First-principles data

NbCu7 (Fm-3m, no. 225), -1.6% biaxial strain parallel to (001); DFT (r2SCAN) (remark: doubtful); net magnetic moment: 0.23 μB/atom